Computed values

A neutral Te vacancy (site 2 of 3) in HfPt3Se5Te3 in P3m1 (36-atom cell) was studied in DFT-r2SCAN, where its density of electronic states g(E) within roughly 0.4 eV on either side of the Fermi level equals 0.361 states/eV per atom.
SrAuAg2 in R3m was studied in DFT (LDA) (remark: doubtful: it includes the strain energy of another functional's geometry), where its formation enthalpy equals -0.29 eV atom⁻¹.
Within CAM-B3LYP, rhombohedral Br3RbTl in R-3, rhombohedral is found to have a theoretical occupied-unoccupied gap of 4.471 eV.
Zr substituting for Hf (8-fold site) in Hf5In3 in P63/mcm (1 in 20) was studied in MS0 (remark: doubtful: it includes the strain energy of another functional's geometry), where its energy of substitution equals -0.19 eV.